DFT results

compound; symmetry; case; functional; remark; result
alpha-quartz SiO2; P3221; Hf on Si's site next to Mg on Si's site, in its lowest form at each charge; DFT (r2SCAN); "the supercell may bias an open shell's anisotropy; depends on the cell's size; not checked against measurements"; "min eig(Pij), elastic dipole tensor, q = -1, EF − E_VBM = 0 (positive for expansion) -8.3 eV; second-largest principal value of the elastic dipole tensor Pij at q = -1 with the Fermi level at the valence band edge (positive sign for expansion) 5.9 eV; largest principal value of the elastic dipole tensor in charge state -1 with the Fermi level at the VBM (positive for lattice expansion) 20.2 eV"
β-Ga₂O₃; C2/m; calcium-vacancy pair (CaGa–VGa), most stable geometry for each charge state; DD-r2SCAN; "the supercell may bias an open shell's anisotropy; not checked against measurements"; "min eig(Pij), elastic dipole tensor, q = -1, EF − E_VBM = 0 (positive for expansion) 1.2 eV; second-largest principal value of the elastic dipole tensor Pij at q = -1 with the Fermi level at the valence band edge (positive sign for expansion) 16.1 eV; largest principal value of the elastic dipole tensor in charge state -1 with the Fermi level at the VBM (positive for lattice expansion) 20.1 eV"
rutile SnO₂; -; rhodium replacing tin (RhSn), most stable geometry for each charge state; DFT (r2SCAN); "the supercell may bias an open shell's anisotropy; not checked against measurements"; "min eig(Pij), elastic dipole tensor, q = +1, EF − E_VBM = 0 (positive for expansion) -8.8 eV; second-largest principal value of the elastic dipole tensor Pij at q = +1 with the Fermi level at the valence band edge (positive sign for expansion) -6.0 eV; largest principal value of the elastic dipole tensor in charge state +1 with the Fermi level at the VBM (positive for lattice expansion) -5.2 eV"
alpha-Al₂O₃; -; chlorine-magnesium pair (ClO–MgAl), most stable geometry for each charge state; DD-r2SCAN; not checked against measurements; "minimum principal component of the elastic dipole tensor for q = 0 (positive = expansive) 17.5 eV; intermediate principal elastic dipole component, charge 0 (sign convention: positive = expansive) 26.2 eV; largest principal value of the elastic dipole tensor in charge state 0 (positive for lattice expansion) 33.8 eV"
wurtzite GaN; P6₃mc; iron-lithium pair (FeGa–LiGa), most stable geometry for each charge state; DFT (r2SCAN); "the spin is unsure; not checked against measurements"; "minimum principal component of the elastic dipole tensor for q = 0 (positive = expansive) -0.8 eV; intermediate principal elastic dipole component, charge 0 (sign convention: positive = expansive) -0.7 eV; largest principal value of the elastic dipole tensor in charge state 0 (positive for lattice expansion) 3.9 eV"
cubic GaAs; -; boron-gallium pair (BGa–GaAs), most stable geometry for each charge state; hybrid DFT (HSE06); -; "min eig(Pij), elastic dipole tensor, q = +1, EF − E_VBM = 0 (positive for expansion) -7.9 eV; second-largest principal value of the elastic dipole tensor Pij at q = +1 with the Fermi level at the valence band edge (positive sign for expansion) -7.2 eV; largest principal value of the elastic dipole tensor in charge state +1 with the Fermi level at the VBM (positive for lattice expansion) 1.2 eV"
monoclinic HfO₂; -; aluminum-silicon pair (AlHf–SiHf), most stable geometry for each charge state; DD-r2SCAN; not checked against measurements; "min eig(Pij), elastic dipole tensor, q = -1, EF − E_VBM = 0 (positive for expansion) -21.2 eV; second-largest principal value of the elastic dipole tensor Pij at q = -1 with the Fermi level at the valence band edge (positive sign for expansion) -7.6 eV; largest principal value of the elastic dipole tensor in charge state -1 with the Fermi level at the VBM (positive for lattice expansion) 5.4 eV"
HfSiO₄; I4₁/amd; yttrium-hydrogen pair (Y_Hf–Hᵢ), most stable geometry for each charge state; DD-r2SCAN; "the pair may not be bound; not checked against measurements"; "min eig(Pij), elastic dipole tensor, q = -2, EF − E_VBM = 0 (positive for expansion) 12.1 eV; second-largest principal value of the elastic dipole tensor Pij at q = -2 with the Fermi level at the valence band edge (positive sign for expansion) 19.3 eV; largest principal value of the elastic dipole tensor in charge state -2 with the Fermi level at the VBM (positive for lattice expansion) 27.1 eV"
HfZrO4; Pc; Ta on Hf's site next to a vacancy of Hf, an ordered alloy, in its lowest form at each charge; DFT (r2SCAN); not checked against measurements; "min eig(Pij), elastic dipole tensor, q = -3, EF − E_VBM = 0 (positive for expansion) 0.6 eV; second-largest principal value of the elastic dipole tensor Pij at q = -3 with the Fermi level at the valence band edge (positive sign for expansion) 8.1 eV; largest principal value of the elastic dipole tensor in charge state -3 with the Fermi level at the VBM (positive for lattice expansion) 10.4 eV"
CaF2; Fm-3m; Be on Ca's site next to a vacancy of Ca, in the lowest form on its migration path; DFT (PBEsol); not checked against measurements; "min eig(Pij), elastic dipole tensor, q = -2, EF − E_VBM = 0 (positive for expansion) 6.0 eV; second-largest principal value of the elastic dipole tensor Pij at q = -2 with the Fermi level at the valence band edge (positive sign for expansion) 7.6 eV; largest principal value of the elastic dipole tensor in charge state -2 with the Fermi level at the VBM (positive for lattice expansion) 11.9 eV"
monoclinic ZrO₂; -; fluorine-germanium pair (FO–GeZr), most stable geometry for each charge state; DD-r2SCAN; not checked against measurements; "min eig(Pij), elastic dipole tensor, q = -1, EF − E_VBM = 0 (positive for expansion) 5.6 eV; second-largest principal value of the elastic dipole tensor Pij at q = -1 with the Fermi level at the valence band edge (positive sign for expansion) 10.8 eV; largest principal value of the elastic dipole tensor in charge state -1 with the Fermi level at the VBM (positive for lattice expansion) 13.3 eV"
C; Fd-3m; magnesium-hydrogen pair (Mg_C–Hᵢ), most stable geometry for each charge state; hybrid DFT (HSE06); the spin is unsure; "min eig(Pij), elastic dipole tensor, q = +1, EF − E_VBM = 0 (positive for expansion) 32.9 eV; second-largest principal value of the elastic dipole tensor Pij at q = +1 with the Fermi level at the valence band edge (positive sign for expansion) 40.7 eV; largest principal value of the elastic dipole tensor in charge state +1 with the Fermi level at the VBM (positive for lattice expansion) 40.7 eV"
cubic Y2O3; Ia-3; Fe on Y's site, in its lowest form at each charge; DD-r2SCAN; "the supercell may bias an open shell's anisotropy; not checked against measurements"; "min eig(Pij), elastic dipole tensor, q = -1, EF − E_VBM = 0 (positive for expansion) -6.1 eV; second-largest principal value of the elastic dipole tensor Pij at q = -1 with the Fermi level at the valence band edge (positive sign for expansion) -4.8 eV; largest principal value of the elastic dipole tensor in charge state -1 with the Fermi level at the VBM (positive for lattice expansion) -2.8 eV"
rhombohedral LaAlO3; R-3c; Co on Al's site, in its lowest form at each charge; DFT (r2SCAN); "rough, as the host's stress is far from linear; the supercell may bias an open shell's anisotropy; a doubtful electronic state; not checked against measurements"; "min eig(Pij), elastic dipole tensor, q = +1, EF − E_VBM = 0 (positive for expansion) -0.9 eV; second-largest principal value of the elastic dipole tensor Pij at q = +1 with the Fermi level at the valence band edge (positive sign for expansion) -0.3 eV; largest principal value of the elastic dipole tensor in charge state +1 with the Fermi level at the VBM (positive for lattice expansion) -0.3 eV"
wurtzite BeO; P6₃mc; fluorine-lithium pair (FO–LiBe), most stable geometry for each charge state; DD-r2SCAN; not checked against measurements; "minimum principal component of the elastic dipole tensor for q = 0 (positive = expansive) 6.5 eV; intermediate principal elastic dipole component, charge 0 (sign convention: positive = expansive) 7.4 eV; largest principal value of the elastic dipole tensor in charge state 0 (positive for lattice expansion) 8.0 eV"
4H-SiC; -; phosphorus replacing carbon complexed with vanadium replacing silicon, most stable geometry for each charge state; hybrid DFT (HSE06); not checked against measurements; "min eig(Pij), elastic dipole tensor, q = +1, EF − E_VBM = 0 (positive for expansion) 6.1 eV; second-largest principal value of the elastic dipole tensor Pij at q = +1 with the Fermi level at the valence band edge (positive sign for expansion) 25.4 eV; largest principal value of the elastic dipole tensor in charge state +1 with the Fermi level at the VBM (positive for lattice expansion) 25.7 eV"
cubic BAs; F-43m; As on B's site next to Si on B's site, in its lowest form at each charge; DD-r2SCAN; "the pair may not be bound; not checked against measurements"; "min eig(Pij), elastic dipole tensor, q = +1, EF − E_VBM = 0 (positive for expansion) 24.2 eV; second-largest principal value of the elastic dipole tensor Pij at q = +1 with the Fermi level at the valence band edge (positive sign for expansion) 27.2 eV; largest principal value of the elastic dipole tensor in charge state +1 with the Fermi level at the VBM (positive for lattice expansion) 35.6 eV"
cubic Sc2O3; Ia-3; interstitial Zn, in the lowest form on its migration path; hybrid DFT (HSE06); not checked against measurements; "min eig(Pij), elastic dipole tensor, q = +2, EF − E_VBM = 0 (positive for expansion) 7.2 eV; second-largest principal value of the elastic dipole tensor Pij at q = +2 with the Fermi level at the valence band edge (positive sign for expansion) 7.2 eV; largest principal value of the elastic dipole tensor in charge state +2 with the Fermi level at the VBM (positive for lattice expansion) 9.6 eV"
rutile GeO2; P42/mnm; Cl on O's site next to a vacancy of O, in the lowest form on its migration path; DFT (r2SCAN); "the pair may not be bound; a rival form or path lies close; not checked against measurements"; "min eig(Pij), elastic dipole tensor, q = +3, EF − E_VBM = 0 (positive for expansion) 20.0 eV; second-largest principal value of the elastic dipole tensor Pij at q = +3 with the Fermi level at the valence band edge (positive sign for expansion) 26.4 eV; largest principal value of the elastic dipole tensor in charge state +3 with the Fermi level at the VBM (positive for lattice expansion) 28.0 eV"
Si₂N₂O; Cmc2₁; carbon-carbon pair (CN–CN), most stable geometry for each charge state; DFT (r2SCAN); "the supercell may bias an open shell's anisotropy; not checked against measurements"; "min eig(Pij), elastic dipole tensor, q = -1, EF − E_VBM = 0 (positive for expansion) 7.6 eV; second-largest principal value of the elastic dipole tensor Pij at q = -1 with the Fermi level at the valence band edge (positive sign for expansion) 9.9 eV; largest principal value of the elastic dipole tensor in charge state -1 with the Fermi level at the VBM (positive for lattice expansion) 15.0 eV"
wurtzite AlN; P6₃mc; germanium-zinc pair (GeAl–ZnAl), most stable geometry for each charge state; DD-r2SCAN; "the pair may not be bound; not checked against measurements"; "min eig(Pij), elastic dipole tensor, q = -2, EF − E_VBM = 0 (positive for expansion) 13.9 eV; second-largest principal value of the elastic dipole tensor Pij at q = -2 with the Fermi level at the valence band edge (positive sign for expansion) 20.8 eV; largest principal value of the elastic dipole tensor in charge state -2 with the Fermi level at the VBM (positive for lattice expansion) 21.7 eV"
β-Si₃N₄; -; magnesium-titanium pair (MgSi–TiSi), most stable geometry for each charge state; DFT (r2SCAN); "the supercell may bias an open shell's anisotropy; not checked against measurements"; "min eig(Pij), elastic dipole tensor, q = -1, EF − E_VBM = 0 (positive for expansion) 22.6 eV; second-largest principal value of the elastic dipole tensor Pij at q = -1 with the Fermi level at the valence band edge (positive sign for expansion) 26.1 eV; largest principal value of the elastic dipole tensor in charge state -1 with the Fermi level at the VBM (positive for lattice expansion) 31.9 eV"
cuprite (Cu₂O); -; sodium-zinc pair (NaCu–ZnCu), most stable geometry for each charge state; DD-r2SCAN; not checked against measurements; "min eig(Pij), elastic dipole tensor, q = -1, EF − E_VBM = 0 (positive for expansion) 2.4 eV; second-largest principal value of the elastic dipole tensor Pij at q = -1 with the Fermi level at the valence band edge (positive sign for expansion) 3.1 eV; largest principal value of the elastic dipole tensor in charge state -1 with the Fermi level at the VBM (positive for lattice expansion) 4.0 eV"
zinc-blende GaP; F-43m; Cd on Ga's site next to Zn on Ga's site, in its lowest form at each charge; DD-r2SCAN; not checked against measurements; "minimum principal component of the elastic dipole tensor for q = 0 (positive = expansive) -4.5 eV; intermediate principal elastic dipole component, charge 0 (sign convention: positive = expansive) 8.1 eV; largest principal value of the elastic dipole tensor in charge state 0 (positive for lattice expansion) 9.8 eV"
zinc-blende InP; -; yttrium-vacancy pair (YIn–VIn), in the lowest-energy configuration along its migration path; DFT (r2SCAN); "a rival form or path lies close; this method missed its lab check"; "min eig(Pij), elastic dipole tensor, q = -3, EF − E_VBM = 0 (positive for expansion) -5.5 eV; second-largest principal value of the elastic dipole tensor Pij at q = -3 with the Fermi level at the valence band edge (positive sign for expansion) -3.7 eV; largest principal value of the elastic dipole tensor in charge state -3 with the Fermi level at the VBM (positive for lattice expansion) -3.5 eV"
diamond-cubic Ge; Fd-3m; Al on Ge's site next to interstitial O, in its lowest form at each charge; hybrid DFT (HSE06); -; "min eig(Pij), elastic dipole tensor, q = -1, EF − E_VBM = 0 (positive for expansion) 4.0 eV; second-largest principal value of the elastic dipole tensor Pij at q = -1 with the Fermi level at the valence band edge (positive sign for expansion) 4.1 eV; largest principal value of the elastic dipole tensor in charge state -1 with the Fermi level at the VBM (positive for lattice expansion) 14.0 eV"
cubic BN; -; carbon-oxygen pair (CB–ON), most stable geometry for each charge state; DFT (r2SCAN); not checked against measurements; "minimum principal component of the elastic dipole tensor for q = 0 (positive = expansive) -5.4 eV; intermediate principal elastic dipole component, charge 0 (sign convention: positive = expansive) -5.4 eV; largest principal value of the elastic dipole tensor in charge state 0 (positive for lattice expansion) 22.5 eV"
B1 ZrN; -; nickel replacing zirconium (NiZr); DFT (r2SCAN); not checked against measurements; "lowest principal elastic dipole moment (positive sign: defect expands the lattice) -2.8 eV; median of the three elastic dipole tensor eigenvalues (positive when the crystal tends to expand) -2.8 eV; largest principal value of the elastic dipole tensor (positive for lattice expansion) 2.0 eV"
face-centered cubic Au; -; rhenium-vacancy pair (ReAu–VAu), in the lowest-energy configuration along its migration path; RPBE; the same calculation in PBEsol missed its lab check; "lowest principal elastic dipole moment (positive sign: defect expands the lattice) -8.2 eV; median of the three elastic dipole tensor eigenvalues (positive when the crystal tends to expand) -7.6 eV; largest principal value of the elastic dipole tensor (positive for lattice expansion) -7.6 eV"